Calculated properties

ScIrCo₂ [P4/mmm, #123] by MACE-MPA-0 (machine-learned potential) => frequency of the lowest Γ-point optical mode (negative values denote imaginary frequencies) 74.48 cm^-1
PdCoIn₄ [P4/mmm, #123] by HSE06 => frequency of the lowest Γ-point optical mode (negative values denote imaginary frequencies) 80.80 cm^-1
BaAs₂O₆ [C2/c, #15], ε_[001] = -1.5%, uniaxial by HSE06 => distance from O to its farthest first-shell neighbor 1.883 angstrom, mean transverse strain ε_trans 0.439 %
Pb₂MnWO₆ (lead manganese tungstate) [C2/m, #12] by PBEsol => maximum site-projected spin moment 4.342 Bohr magnetons
MoCo₇ [P6̄m2, #187] by SevenNet-l3i5 (machine-learned potential) => C44 77.89 GPa, Poisson's ratio (Voigt–Reuss–Hill average) 0.305, longitudinal acoustic velocity (polycrystalline average) 5.729 km s⁻¹, polycrystalline transverse sound velocity 3.035 km s⁻¹, elastic Debye temperature θ_D 452.0 K
TiWRu₃Al₃ [Pmm2, #25] by PBEsol => volume per atom 14.3 Å³/atom
ScMnPd₄ [F4̄3m, #216] by rMS-RPBEl => N(E) within ~0.2 eV of E_F 0.510 states/eV per atom, spin polarisation of the electronic states near the Fermi level -20.78 %, maximum site-projected spin moment 4.335 Bohr magnetons
ScSe2 [C2/m] by PBEsol => G_H 27.77 GPa, Hill-averaged Young's modulus 69.29 GPa, Poisson's ratio (Voigt–Reuss–Hill average) 0.247, longitudinal acoustic velocity (polycrystalline average) 4.134 km s⁻¹, polycrystalline transverse sound velocity 2.395 km s⁻¹, elastic Debye temperature θ_D 277.5 K